With HSE06 ΔSCF on r2SCAN geometries, we obtain for an O atom (neighbours Zn at 1.84 Å (which has 4 O), Ga at 1.92 Å (4 O), In at 2.08 Å (5 O); 3.6 Å from the defect) at interstitial H (charge -1; as H on metal; nearest metals Ga at 1.7 Å, In at 2.0 Å, In at 2.4 Å, In at 3.2 Å and Ga at 3.4 Å) in amorphous InGaZnO4 of low density (4.75 g/cm³) (remark: not checked against measurements; a learned potential made the glass; usually not the lowest form at this charge; without the cell's charged background, about 0.2 eV higher per unit of positive charge) an O 1s BE shift vs. mean O BE of the defect-free film of -0.48 eV.